Simulation summary

| formula | space group | theory | remark | result | observed |
|---|---|---|---|---|---|
| MnZn5O6 | P3m1 | PET-OMat-S (machine-learned potential) | - | Hill-averaged shear modulus G_H 39.38 GPa; VRH-averaged elastic modulus E 106.7 GPa; single-crystal elastic constant C11 180.2 GPa; single-crystal elastic constant C12 100.7 GPa; single-crystal elastic constant C13 88.54 GPa; single-crystal elastic constant C33 190.2 GPa | - |
| fcc Cu | - | GFN1-xTB (tight binding) | - | Hill-averaged shear modulus G_H 18.45 GPa; VRH-averaged elastic modulus E 51.00 GPa; single-crystal elastic constant C11 86.77 GPa; single-crystal elastic constant C12 64.66 GPa; single-crystal elastic constant C44 26.01 GPa; ν_H 0.382 | shear modulus 45.5 GPa (polycrystal, 293 K), Young's modulus 125 GPa (fcc, 298 K), C11 168.4 GPa (single crystal, 300 K, adiabatic), C12 122.5 GPa (fcc, single crystal, 298 K), C44 75.4 GPa (cubic, single crystal, 298 K), Poisson's ratio 0.35 (annealed) |
| talmessite (Ca2MgH4As2O10) | - | MACE-MPA-0 (machine-learned potential) | - | Hill-averaged shear modulus G_H 38.73 GPa; VRH-averaged elastic modulus E 99.30 GPa; ν_H 0.282; isotropic aggregate V_P 6.188 km/s; transverse wave speed c_T in a polycrystalline solid 3.411 km/s; elastic Debye temperature θ_D 509.1 K | - |
| TiNb2Mo3N6 | P3m1 | PET-OMAD-S (machine-learned potential) | - | Hill-averaged shear modulus G_H 192.2 GPa; VRH-averaged elastic modulus E 480.9 GPa; single-crystal elastic constant C11 505.6 GPa; single-crystal elastic constant C12 196.8 GPa; single-crystal elastic constant C13 208.3 GPa; single-crystal elastic constant C33 688.7 GPa | - |
| CaOsS3 | I4/mcm | MACE-MPA-0 (machine-learned potential) | - | Hill-averaged shear modulus G_H 30.34 GPa; VRH-averaged elastic modulus E 83.23 GPa; single-crystal elastic constant C11 190.0 GPa; single-crystal elastic constant C12 86.91 GPa; single-crystal elastic constant C13 62.30 GPa; single-crystal elastic constant C33 174.6 GPa | - |
| SnC2O6 | C2 | PBEsol | doubtful | Hill-averaged shear modulus G_H 25.10 GPa; VRH-averaged elastic modulus E 69.42 GPa; ν_H 0.383; isotropic aggregate V_P 5.438 km/s; transverse wave speed c_T in a polycrystalline solid 2.370 km/s; elastic Debye temperature θ_D 371.6 K | - |
| CaScGa8 | C2/m | PET-OMat-S (machine-learned potential) | - | Hill-averaged shear modulus G_H 17.41 GPa; VRH-averaged elastic modulus E 47.38 GPa; ν_H 0.360; isotropic aggregate V_P 3.859 km/s; transverse wave speed c_T in a polycrystalline solid 1.803 km/s; elastic Debye temperature θ_D 222.9 K | - |
| HfZrCo6B | P4mm | SevenNet-0 (machine-learned potential) | doubtful: it relaxed to a cell whose proportions differ from the given one's by over 8% | Hill-averaged shear modulus G_H 46.60 GPa; VRH-averaged elastic modulus E 128.9 GPa; single-crystal elastic constant C11 249.5 GPa; single-crystal elastic constant C12 143.8 GPa; single-crystal elastic constant C13 165.6 GPa; single-crystal elastic constant C33 210.0 GPa | - |
| Os2GaP | P2_1 | MACE-MPA-0 (machine-learned potential) | - | Hill-averaged shear modulus G_H 67.39 GPa; VRH-averaged elastic modulus E 180.2 GPa; ν_H 0.337; isotropic aggregate V_P 4.417 km/s; transverse wave speed c_T in a polycrystalline solid 2.191 km/s; elastic Debye temperature θ_D 302.1 K | - |
| SiGe5 | P2_1 | GFN1-xTB (tight binding) | - | Hill-averaged shear modulus G_H 38.31 GPa; VRH-averaged elastic modulus E 94.60 GPa; ν_H 0.235; H_V (empirical estimate) 5.785 GPa; isotropic aggregate V_P 4.738 km/s; transverse wave speed c_T in a polycrystalline solid 2.790 km/s | - |
| NaLaSn2O6 | P4/mmm | PBEsol | - | Hill-averaged shear modulus G_H 79.26 GPa; VRH-averaged elastic modulus E 204.0 GPa; single-crystal elastic constant C11 300.9 GPa; single-crystal elastic constant C12 74.39 GPa; single-crystal elastic constant C13 97.17 GPa | - |
| Nb2Mo2CAs3 | P3m1 | PET-MAD-S 1.6 (machine-learned potential) | - | Hill-averaged shear modulus G_H 121.7 GPa; VRH-averaged elastic modulus E 299.7 GPa; single-crystal elastic constant C11 296.5 GPa; single-crystal elastic constant C12 88.69 GPa; single-crystal elastic constant C13 137.8 GPa; single-crystal elastic constant C33 383.8 GPa | - |